Calculated properties

Formula & Symmetry & System & Theory & Result & experiment \\
\hline
tetragonal TiRh₄SnBi₂ & No. 139 & - & r2SCAN meta-GGA & shear elastic modulus 22 GPa; modulus of elasticity 61 GPa & - \\
tetragonal Fe₃Te₄ & No. 121 & - & r2SCAN meta-GGA & theoretical density 5.42 g cm⁻³; E_hull (compound itself excluded from the hull) 132 meV per atom; atomisation energy per atom 3.28 eV per atom & - \\
monoclinic W₄O₁₁ & No. 10 & - & r2SCAN meta-GGA & cell volume per atom 14.1 Å3/atom & - \\
orthorhombic Sr₂SiO₄ & No. 62 & - & HSE06 hybrid DFT & ΔEf -3.10 eV per atom & formation enthalpy -2305 kJ/mol (orthorhombic, 298 K) \\
cubic Y₆Ni₁₆Ge₇ & No. 225 & - & r2SCAN meta-GGA & cell volume per atom 14.4 Å3/atom & - \\
Mo16N21 & P-62m & - & r2SCAN meta-GGA & bulk elastic modulus 331 GPa & - \\
orthorhombic NaErSiO₄ & No. 62 & - & HSE06 hybrid DFT & theoretical density 5.20 g cm⁻³; E_hull (compound itself excluded from the hull) -34 meV per atom & - \\
tetragonal Mn₃Co & No. 123 & (111) face & r2SCAN meta-GGA & electron work function 4.67 eV & - \\
KBaRh3PtBi4 & P-1 & (010) surface & r2SCAN+rVV10 & electron work function 3.72 eV & - \\
trigonal Ta₂V₄O₉ & No. 165 & (0001) face & r2SCAN meta-GGA & ionization energy 3.27 eV & - \\
monoclinic C₂H₆ON₂ & No. 14 & - & G0W0 with the Bethe-Salpeter equation (from r2SCAN) & calculated G0W0+BSE optical gap 6.53 eV; energy of the lowest-lying direct excitonic state at the G₀W₀+BSE level 6.62 eV; calculated Eb of the optical-gap exciton 1.74 eV & - \\
monoclinic Cu₂HgGeSeS₃ & No. 8 & (11-1) face & r2SCAN meta-GGA & E_surf 0.43 J/m² & - \\